DFT results

Formula & Symmetry & Case & Theory & Remark & Atomic spin population (Voronoi partitioning) [electrons] \\
\hline
diamond cubic Si & Fd-3m & complex of Au on a lattice site and a vanadium interstitial, charge +1, spin 1/2, about C2v symmetry, nucleus: Si with 3 Si at 2.35 to 2.39 Å, 1 V at 2.43 Å and 1 Au at 2.46 Å, 2.43 Å from the atom with the most spin, mean of 2 alike & r2SCAN on HSE06 geometries & the ground state is unsure; may be spin-contaminated & -0.106 \\